compound; space group; system; method; remark; surface energy [J/m²]
NbVN₂; P3m1, trigonal; (112̄0) surface plane, 6.2 Å thin film; PBEsol; doubtful: it includes the strain energy of another functional's geometry; 1.6
YTlS₂; R3̄m, rhombohedral; (112̄0) surface plane, 7.9 Å thin film; r²SCAN; -; 0.7
MoW₂Si₆; I4/mmm, tetragonal; (110) surface plane, 9.1 Å thin film; r²SCAN; doubtful: it includes the strain energy of another functional's geometry; 2.4
tungsten mononitride; P6₃mc, hexagonal; (101̄0) surface plane, 5.0 Å thin film; LDA; -; 1.6
NbTiSi₂; Immm, orthorhombic; (010) surface plane, 4.5 Å thin film; PBE; -; 1.1
SnAgAu₂; Cmcm, orthorhombic; (001) surface plane, 12.3 Å thin film; PET-OMAD-S (machine-learned potential); -; 0.6
NbZr₂N₃; P3̄m1, trigonal; (101̄0) surface plane, 8.3 Å thin film; PET-OMat-S (machine-learned potential); -; 2.2
Nb₂AsP; Imm2, orthorhombic; (100) surface plane, 5.0 Å thin film; PET-OMAD-S (machine-learned potential); -; 2.6
AuZr₂; I4/mmm, tetragonal; (100) surface plane, 5.0 Å thin film; PBE; -; 1.7
AuAg3; P63/mmc; (0001) surface, 7.1 Å film; PBEsol; -; 1.0
Al₄Ni₃Pt; P4/mmm, tetragonal; (110) surface plane, 4.1 Å thin film; PET-OMat-S (machine-learned potential); -; 1.5
Ga₂NP; P3m1, trigonal; (112̄0) surface plane, 7.0 Å thin film; PW91; doubtful: it includes the strain energy of another functional's geometry; 0.3